Formula; Symmetry; Case; Method; Remark; Hole mass (harmonic mean over directions) [m_e]
Sr3GeO; Imma, no. 74; -; OFR2; -; 0.128
ordered In0.75Ga0.25Se; Cm, no. 8; nanosheet, 2-layer-thick film; rVV10; -; 1.814
Sn3SiAs4S4; P1; -; r2SCAN+D3(BJ); -; 1.029
Te2As2S; R-3m; sheet, 3 layers; r2SCAN+rVV10; -; 0.896
Pb6S5Te; P2/m, no. 10; -; DFT-r2SCAN; doubtful; 0.137
KNaPdS2; Cmc2_1, no. 36; -; DFT-r2SCAN; doubtful; 2.313
TiSn4S8Se2; C2/m, no. 12; -; TM; -; 0.441
CdI2-type CaI2; P-3m1; sheet, 2 layers; MGGAC; -; 3.793